Calculated properties

## GaIn₂Sb₃ [I4̄m2, tetragonal], Cd-for-Ga substitution, 1 in 5
HSE06 results
remark: doubtful
net spin magnetisation per cell: 3 Bohr magnetons

## CaCdO₂ [P4̄m2, tetragonal], neutral Ca vacancy, 32-atom cell
PBEsol results
net spin magnetisation per cell: 2 Bohr magnetons
maximum atom-resolved spin moment: 0.285 Bohr magnetons

## HfZrSi2O8 [I-4m2], neutral H interstitial, 36-atom cell
PBE results
remark: doubtful
net spin magnetisation per cell: 0.183 Bohr magnetons

## beta-trisilicon tetranitride, C-for-N substitution (site 2 of 2), 12.5% C
HSE06 results
remark: doubtful
net spin magnetisation per cell: 0.200 Bohr magnetons
maximum atom-resolved spin moment: 0.091 Bohr magnetons

## Ga4AlAs5 [I-4], neutral Al-on-As antisite (next to 1 Al and 3 Ga), 30-atom cell
WC results
remark: doubtful
net spin magnetisation per cell: 0.172 Bohr magnetons
maximum atom-resolved spin moment: 0.044 Bohr magnetons

## ordered Ge₀.₅Si₂.₅N₄ [I4̄, tetragonal], neutral N vacancy (next to 1 Ge and 2 Si), 28-atom cell
r2SCAN+rVV10 results
net spin magnetisation per cell: 1 Bohr magnetons
maximum atom-resolved spin moment: 0.176 Bohr magnetons

## ordered In₀.₅Al₀.₅P [R3m, rhombohedral], neutral Al vacancy (site 3 of 4), 48-atom cell
PBE+D3 results
remark: doubtful: the moment doesn't fit the electron count, so bands are partly filled on this k-mesh
net spin magnetisation per cell: 2.349 Bohr magnetons
maximum atom-resolved spin moment: 0.544 Bohr magnetons

## HfZrO4 [P21/m], Bi substituting for Hf, 1 in 4
PBE results
net spin magnetisation per cell: 0.907 Bohr magnetons
maximum atom-resolved spin moment: 0.246 Bohr magnetons

## zinc iron oxide [I4₁/amd, tetragonal], neutral Fe-on-Zn antisite defect, 28-atom cell
PBEsol results
remark: doubtful: the moment doesn't fit the electron count, so bands are partly filled on this k-mesh
net spin magnetisation per cell: 5 Bohr magnetons
maximum atom-resolved spin moment: 3.753 Bohr magnetons

## ordered GaSe₀.₇₅S₀.₂₅, Cd-for-Ga substitution (site 4 of 4) in a sheet, 1 in 16
SCAN results
net spin magnetisation per cell: 1 Bohr magnetons
maximum atom-resolved spin moment: 0.134 Bohr magnetons

## Na3HfF8 [Cmcm], neutral H interstitial, 24-atom cell
PBE results
net spin magnetisation per cell: 1 Bohr magnetons
maximum atom-resolved spin moment: 0.310 Bohr magnetons

## ordered Hf₀.₈Zr₀.₂S₂, As-for-S substitution (site 3 of 3) in a sheet, 10% As
HSE06 results
remark: doubtful
net spin magnetisation per cell: 0.111 Bohr magnetons
maximum atom-resolved spin moment: 0.035 Bohr magnetons

## CoMnNb₂Sb₂ [R3m, rhombohedral], neutral Nb vacancy (10-fold site), 24-atom cell
PBEsol+U results
remark: doubtful
net spin magnetisation per cell: 4.999 Bohr magnetons
maximum atom-resolved spin moment: 3.202 Bohr magnetons

## Ti₃SrBa₂O₉ [Amm2, orthorhombic], neutral O vacancy (site 1 of 6), 30-atom cell
r2SCAN results
net spin magnetisation per cell: 1.952 Bohr magnetons
maximum atom-resolved spin moment: 0.264 Bohr magnetons

## ordered Ga₀.₅Al₀.₅N [P3m1, trigonal], Pb-for-Ga substitution (site 1 of 2), 25% Pb
WC results
remark: doubtful: the moment doesn't fit the electron count, so bands are partly filled on this k-mesh
net spin magnetisation per cell: 0.654 Bohr magnetons
maximum atom-resolved spin moment: 0.239 Bohr magnetons

## w-indium mononitride, neutral In vacancy, 36-atom cell
PBEsol results
net spin magnetisation per cell: 2.923 Bohr magnetons